First-principles data

1. Mn-doped Σ3 (111)[1-10] symmetric tilt grain boundary in bcc Mo, one solute atom per 0.69 nm²: GGA-PBEsol (remark: the same calculation in r2SCAN missed its lab check) segregation energy at the most stable site, relative to a substitutional site in bulk Mo (negative = favorable segregation) -1.13 eV